Compound, System, Method, Remark, Zero-point correction to the activation barrier (from the adsorbed state) [eV], Zero-point correction to the transition-state energy (relative to the separated reactants) [eV], Zero-point correction to the reaction energy (from the separated reactants to the separated products) [eV]
low-cristobalite SiO2(101) carrying 4.9 single (Q³) SiOH groups per 100 Å², "reaction Al-O-H* + Sn(NMe2)4 → Al-O-Sn(NMe2)3* + HNMe2 (next cycle's ligand exchange; following O-H* + AlMe3 → O-AlMe2* + CH4 and then O-AlMe2* + H2O → O-AlMe(OH)* + CH4 and then O-AlMe(OH)* + H2O → O-Al(OH)2* + CH4; the grafted Al is bonded to one O and one OH of the surface), 1.63 nm² cell", r²SCAN+rVV10, the starting surface has a lower form, -0.09, -0.05, 0.03